Simulation summary

Sc2In2Ga3N7 (space group Cm)
functional: BEEF-vdW
effective mass of electrons: 0.18 m0

Ge2 K2 O7 Sr2 (space group P-3, no. 147)
functional: mBEEF
effective mass of electrons: 0.50 m0

Nb3TeCl7 (space group P-3m1), sheet, 1 layer
functional: LDA
effective mass of electrons: 1.98 m0

ordered Hg0.25Zn0.5Cd0.25S (space group Pm, no. 6)
functional: PBEsol
effective mass of electrons: 0.10 m0

ordered Cs0.5K0.5S0.5Se0.5 (space group P3m1, no. 156)
functional: r2SCAN
effective mass of electrons: 0.45 m0

Ba1 Mo2 O6 (space group C2/m, no. 12)
functional: OFR2
effective mass of electrons: 2.33 m0

KLiCu2Cl4 (space group I222)
functional: r2SCAN
effective mass of electrons: 0.66 m0

As1 Pt1 Sb1 (space group P213, no. 198)
functional: HSE06
effective mass of electrons: 0.10 m0

As2 Bi2 Ca1 O12 Pb1 (space group C2, no. 5)
functional: MS-PBEl
effective mass of electrons: 0.68 m0

O5 Si2 Zn1 (space group Cmcm, no. 63)
functional: PBEsol
effective mass of electrons: 0.37 m0

K1 La1 S1 Se1 (space group R3m, no. 160)
functional: PBEsol
effective mass of electrons: 0.65 m0

Al2 Se5 (space group C2/m, no. 12), sheet, layer number N = 1
functional: LDA
effective mass of electrons: 0.27 m0

Pb6 S1 Se5 (space group P-62m, no. 189)
functional: mBJ
effective mass of electrons: 0.11 m0

As2 Mg1 O6 (space group P-31m, no. 162)
functional: LDA
effective mass of electrons: 0.37 m0

Y4N2STe2 (space group C2/m)
functional: PBEsol
effective mass of electrons: 0.55 m0

ordered CdSiAs0.5P1.5 (space group C2, no. 5)
functional: r2SCAN
effective mass of electrons: 0.34 m0

Li2 Mg1 S4 Zr1 (space group P2/m, no. 10)
functional: HSE06
effective mass of electrons: 0.47 m0

ordered K0.8Na0.2At (space group R-3m, no. 166)
functional: PBEsol
effective mass of electrons: 0.24 m0

Sn2SeSC2N2F2 (space group Pmn21)
functional: rev-vdW-DF2
effective mass of electrons: 1.12 m0

Mg1 Rb2 Sn1 Te4 (space group I-42m, no. 121)
functional: SCAN
effective mass of electrons: 0.44 m0

Fe1 I1 O6 Sr1 (space group P312, no. 149)
functional: HSE06
remark: not the ground state
effective mass of electrons: 0.97 m0

Hf1 S4 Se2 Sn2 (space group C2/m, no. 12), sheet, 2 monolayers
functional: HSE06+D3(BJ)
effective mass of electrons: 0.61 m0

Ag1 La1 S1 Sr1 Te2 (space group Cmcm, no. 63)
functional: r2SCAN
effective mass of electrons: 0.61 m0

Br3 F1 Fr6 H2 (space group Cm, no. 8)
functional: HSE06
effective mass of electrons: 0.43 m0

Bi2 Pb1 S4 (space group R-3m, no. 166)
functional: r2SCAN+rVV10
effective mass of electrons: 0.24 m0

As1 B5 P2 Sb2 (space group Imm2, no. 44)
functional: PBEsol
effective mass of electrons: 0.39 m0

Br1 H1 Hf1 S1 (space group R3m, no. 160), sheet, layer number N = 1
functional: LDA
effective mass of electrons: 2.10 m0

CdNbVO6 (space group Amm2)
functional: r2SCAN
remark: doubtful
effective mass of electrons: 2.66 m0

Sb1 Sc1 Se3 (space group R3m, no. 160)
functional: r2SCAN+rVV10
remark: doubtful
effective mass of electrons: 0.66 m0

Bi2 Na1 Nb1 O6 (space group P21/c, no. 14)
functional: r2SCAN
effective mass of electrons: 0.97 m0

F2 Hf1 O6 P2 (space group P-3m1, no. 164)
functional: r2SCAN+D3(BJ)
effective mass of electrons: 0.97 m0

YPSe4 (space group P-1)
functional: r2SCAN+D3(BJ)
effective mass of electrons: 0.68 m0